Within r²SCAN+rVV10, polar orthorhombic (Pca21) ZrO2 with Lu on 3.12% of the cation sites and Nb on 3.12% of the cation sites (stress-free, one quasi-random Zr30LuNbO64 cell, uniform polarization reversal with the polar and spacer layers swapping roles) (remark: not checked against measurements; the band's highest image may be no saddle; another path to the same state is lower) is found to have an energy barrier to polarisation reversal, ΔE$_{b}$ of 103.9 meV per formula unit.
Within HSE06 hybrid DFT, polar orthorhombic (Pca21) Hf0.5Zr0.5O2 with Si on 3.12% of the cation sites (stress-free, one quasi-random Zr16Hf15SiO64 cell) (remark: not checked against measurements) is found to have a calculated band gap (counting any defect levels) of 5.61 eV.
P on Si's site next to interstitial H in HfSiO4 (I41/amd) (charge -2, C1 symmetry, local vibrational mode: the 2nd highest of 2, a bend or wag of H across its bonds to Si and Si) was studied in RPBE at r²SCAN's lattice (remark: the structure may be metastable in r2SCAN), where its vibrational frequency in the harmonic approximation equals 1337 cm⁻¹.
the gas-phase dissociative ionization e⁻ + GeMe3(OtBu) → GeMe3 + OtBu⁺ (rearranged) + 2 e⁻ was studied in r²SCAN-D4//ωB97X-D3(BJ) (remark: not checked against measurements), where its thermochemical threshold at 0 K equals 9.70 eV.
adsorbed CH$_{3}$C(O)CHCHC(CC)CC on Ru(10-11) was studied in RPBE//rev-vdW-DF2 (remark: the same calculation in rev-vdW-DF2 missed its lab check), where its reaction energy to form it from the gases CH$_{4}$, H$_{2}$O and H$_{2}$ equals 12.43 eV.
Within scalar-relativistic PBE0, a pair of neutral Ne and Xe atoms in vacuum (lowest electronic state found, relative to the separated-atom limit) (remark: the same calculation in r2SCAN missed its lab check on noble gases' repulsion below 80 eV) is found to have an E$_{int}$ at R = 3 Å of 0.084 eV and an E$_{int}$ at R = 3.25 Å of 0.026 eV.
Within B2GP-PLYP-D3(BJ)//ωB97X-D3(BJ), the gas-phase dissociative electron attachment e⁻ + AsMe2(SMe) → AsMe2⁻ + SMe (remark: not checked against measurements) is found to have a thermochemical threshold at 0 K of 1.99 eV.
Within r2SCAN meta-GGA, H interstitial in 4:1:1 (In:Ga:Zn) amorphous In-Ga-Zn oxide (in charge state +1, bonded as H–O(In)3 with O–In distances 2.16, 2.22, 2.23 Å, next O 1.75 Å from H) (remark: a learned potential made the glass; this method's wavenumbers just missed their lab check) is found to have an ω(O-H), harmonic stretch of 3056 cm⁻¹, a bond length d(O-H) of 1.000 Å and a Bader atomic charge of H of 0.63 e.
Within HSE06 at r²SCAN's lattice, the O self-interstitial adjacent to the O self-interstitial (O$_{\mathrm{i}}$–O$_{\mathrm{i}}$) in alpha-quartz silicon(IV) oxide (P3$_{2}$21) (charge 0, C1 symmetry, local vibrational mode: the only one, mainly a stretch of O-O) (remark: its lab check passed, but had no case like this) is found to have a vibrational frequency in the harmonic approximation of 1748 cm⁻¹.
Within rev-vdW-DF2//PBE0-D3(BJ), the gas-phase reaction AlH3 → AlH + H2 (remark: the same calculation in ωB97M-V missed its lab check on main-group barriers) is found to have an Eyring activation enthalpy at 298 K (single step) of 230.6 kJ/mol.
Within RPBE + a Boltzmann size-effect model, LiPdIn$_{2}$ (Fm-3m) (no grain boundaries, completely diffuse surface scattering, orientation average) (remark: not checked against measurements; its bulk resistivity comes from a calculation that missed its lab check) is found to have a ρ$_{film}$ (5 nm, 295 K) of 21.6 μΩ cm, a ρ$_{film}$ (10 nm, 295 K) of 16.2 μΩ cm, a ρ$_{film}$ (20 nm, 295 K) of 13.2 μΩ cm and a ρ$_{film}$ (50 nm, 295 K) of 11.5 μΩ cm.
Within r²SCAN+rVV10, the reaction O-H* + Hf(NMe2)4 → O-Hf(NMe2)3* + HNMe2 (Hf(NMe2)4 = tetrakis(dimethylamido)hafnium) at a full inhibitor layer of 3-hexyne (bound by hexyne + H* → C6H11*; 2.5 per nm²), less one molecule per cell, on amorphous HfO$_{2}$ with 6.7 OH/nm² (cell footprint 1.19 nm²) (remark: one patch of a glass that a learned potential made) is found to have a QTAIM charge of the reacting O atom at the transition state of -1.38 e, a QTAIM charge of the reacting H atom at the transition state of 0.58 e, a QTAIM charge of the reacting Hf atom at the transition state of 2.46 e and a QTAIM charge of the reacting N atom at the transition state of -1.25 e.
Lu2Ni2In (P4/mbm) (r2SCAN structure) was studied in PBEsol + Boltzmann transport with a constant mean free path (remark: not checked against measurements), where its transverse orbital magnetoresistance Δρ/ρ at Bλ = 100 T nm (averaged over three axes) equals 3.3 %, its transverse orbital magnetoresistance Δρ/ρ at Bλ = 1000 T nm (averaged over three axes) equals 69 %, its longitudinal orbital magnetoresistance Δρ/ρ at Bℓ = 100 T nm, averaged over three axes equals 0.91 % and its longitudinal orbital magnetoresistance Δρ/ρ at Bℓ = 1000 T nm, averaged over three axes equals 12 %.
the surface dissociation step CO(ad) → C(ad) + O(ad) on Al$_{3}$Sc(111), Al/Sc termination was studied in r²SCAN+rVV10//rev-vdW-DF2 (remark: not checked against measurements; an adsorbed atom has sunk below the surface), where its reaction energy for separately adsorbed reactants and products equals -2.68 eV.
A surface F atom (bonded to Si, and to Al of the adsorbate; level with the adsorbate-free surface's top heavy atom) beside reacted AlMe3 (split into C2H6AlF (with F from the slab, on F) and CH3 (on Si)) on (2×1)-reconstructed Si(100) surface with each dimer atom capped by one F (θ = 0.85 nm⁻²) was studied in r²SCAN+rVV10 (remark: other products may be lower), where its F-Si bond distance equals 1.68 Å and its F–Al bond length to the adsorbate equals 2.02 Å.
An In atom (with a share of the trapped electrons; neighbours O at 2.10, 2.13, 2.14 and 2.22 Å; nearest metal In at 3.05 Å; 1.91 Å from the defect) at an O vacancy (charge 0; the missing O was bonded to 3 In; nearest metals In at 1.9 Å, In at 1.9 Å, In at 2.0 Å, Ga at 3.5 Å and In at 3.8 Å) in amorphous indium gallium zinc oxide with an atomic ratio of In:Ga:Zn = 3:1:1 was studied in r2SCAN meta-GGA (remark: such values missed their lab check, which had only other elements; a learned potential made the glass), where its quadrupole coupling constant C_Q of ¹¹⁵In equals 265 MHz and its EFG tensor asymmetry equals 0.48.
B on the Mg site (B$_{\mathrm{Mg}}$) in periclase (magnesium monoxide) (charge 0, spin 1/2, about C3v symmetry, nucleus: Mg with 6 O at 2.03 to 2.12 Å and 1 B at 2.53 Å, 2.53 Å from the atom with the most spin, mean of 3 alike) was studied in PBEsol on HSE06 geometries, where its C$_{Q}$(²⁵Mg) equals -1.25 MHz and its spin density integrated over the atom's Voronoi cell equals 0.008 electrons.
the gas-phase abstraction Pt(CH3)2(cod) + Cl → Pt(CH2)(CH3)(cod) + HCl (cod: 1,5-cyclooctadiene) was studied in PBE0-D3(BJ)//ωB97X-D3(BJ) (remark: the same calculation in ωB97M-V missed its lab check on transition metals' reaction enthalpies), where its H(products) − H(reactants) at 298 K equals -32.5 kJ/mol.
Within rev-vdW-DF2, the bond-breaking step that turns adsorbed CH$_{3}$Cl into adsorbed CH$_{3}$ plus chlorine adatom on Al/Ir-terminated IrAl(110) (remark: not checked against measurements) is found to have a reaction energy for separately adsorbed reactants and products of -1.03 eV.
Within r²SCAN+rVV10//rev-vdW-DF2, the (110) surface plane of CuAl (C2/m) (outer planes as cut: Cu/Al/Cu/Cu at depths of 0.0/0.4/0.6/1.0 Å, axes: 12.1 × 4.1 × 6.9 Å) (remark: not checked against measurements) is found to have a surface formation energy (at mid-range chemical potentials) of 2.03 J/m2.
Within r²SCAN+rVV10, Gd-substituted polar orthorhombic HfO$_{2}$ with Gd on 12.5% of cation sites and 3.12% of the O sites vacant to compensate it (stress-free, Hf$_{28}$Gd$_{4}$O$_{62}$ SQS supercell, one configuration) is found to have a mean Born effective charge on Gd atoms of 4.00 e, a mean Born effective charge on Hf atoms of 5.14 e and a mean Born effective charge on O atoms of -2.58 e.
Within PBEsol ΔSCF on r²SCAN geometries, an N atom (bonded to 5 Ti at 2.08 to 2.13 Å; 3.2 Å from the defect's centre; in the electrode's outer plane) at Cl on O's site (2.3 Å into the amorphous HfO2 from the electrode's outer plane) in a stack of TiN(001)/a-HfO$_{2}$/TiN(001) (+5.2 O/nm²) (remark: atoms' shifts narrowly missed their lab check; one small model of the interface; the stack has a lower, rebuilt form) is found to have a N 1s BE shift vs. the same atom without the defect of 0.12 eV, an initial-state part of the defect-induced N 1s BE shift (same atom, with vs. without the defect) of 0.12 eV and a final-state term of ΔE$_{B}$(N 1s) relative to the same atom in the defect-free model of 0.00 eV.
the aqueous cleavage of the Ta-O bond of TaO(OH)2-OTaO(OH)2 (a cluster model of Ta2O5) by acid hydrolysis with H3O⁺ (1 further explicit water, etchant at 1 mol/L, hydrolysis) was studied in LC-ωPBE-D3(BJ)/SMD//B3LYP-D4 (remark: this method missed its lab check; in ωB97M-V/SMD it lies below a neighboring minimum, so is no barrier from that side; includes the metal's uptake of water; the metal may hold too few waters; with so few waters the separated reactants lie too high, so the etchant seems too reactive; forms with a further bridge, which can be much lower, were left out), where its ΔG$_{TS}$ relative to the free reactants for Ta–O bond scission at 25 °C equals -2.2 kJ/mol.
An O atom (bonded to 1 In, 1 Ga and 1 Zn; 3.37 Å from the defect) at an O vacancy holding one H (charge -1; as H on metal; the missing O was bonded to 1 Ga and 2 Zn; nearest metals Ga at 1.6 Å, Zn at 2.4 Å, Zn at 2.8 Å, Zn at 3.3 Å and Ga at 3.3 Å) in amorphous InGaZnO4 of low density (5.53 g/cm³) was studied in LAK on r²SCAN geometries (remark: such values missed their lab check; a learned potential made the glass; metals trap two of the electrons, and in HSE06 such forms are almost never as stable as charge +1), where its ¹⁷O C_Q equals 5.03 MHz.